Formula & Case & Functional & Remark & Shortest bond length N-Si [Å] & Longest bond length N-Si [Å] & Bond length N-Cl (to the adsorbate) [Å] \\
\hline
bare β-Si3N4(0001) & surface N atom (bonded to 2 Si, and to Cl of the adsorbate; 0.3 Å below the adsorbate-free surface's top heavy atom) beside reacted ClF3 (split into Cl (on N) and 3 × F (on Si)), coverage 0.67 per nm² & r2SCAN+rVV10 & the surface is metastable, as it has a lower form; other products may be lower & 1.73 & 1.77 & 1.74 \\